Task: estimate the PBEsol+SOC result for UFeS3 (uranium iron sulfide) (Cmcm) (+0.8% axial strain in the [001] direction).
Answer: electronic DOS in a window of about ±0.2 eV centered on the Fermi energy 1.368 states/eV per atom, maximum site-projected spin moment 1.506 μB and highest atom-resolved orbital moment m_L in absolute value 1.791 μB